finite-field PBEsol run on a-HfO₂ with 6.7 surface OH sites per nm², those unreacted O-H bonds that were held in place (4 per cell) around the step O-H* + HfCl4 → O-HfCl3* + HCl, supercell cross-section 1.2 nm² (remark: not checked against measurements; one small patch, and a learned potential made the glass; each bond is taken as a local mode) finished: total IR int. of their str. modes (before step, out-of-plane E-field) = 313 km/mol
finite-field PBEsol run on amorphous SiO2 with 4.1 OH per nm², those unreacted O-H bonds that were held in place (2 per cell) around the step O-H* + SiMe3(NMe2) → O-SiMe2(NMe2)* + CH4, 1.5 nm² cell (remark: not checked against measurements; one small patch, and a learned potential made the glass; each bond is taken as a local mode) finished: total IR int. of their str. modes (before step, out-of-plane E-field) = 22 km/mol
finite-field PBEsol run on hydroxylated h-La₂O₃(0001) (10.0 OH nm⁻²), those unreacted O-H bonds that were held in place (5 per cell) around the step O-H* + O-HfCl3* → (O)2HfCl2* + HCl (earlier: HfCl4 binds at O-H and loses Cl as HCl), supercell cross-section 1.2 nm² (remark: not checked against measurements; one of several forms of this termination; each bond is taken as a local mode) finished: total IR int. of their str. modes (before step, out-of-plane E-field) = 71 km/mol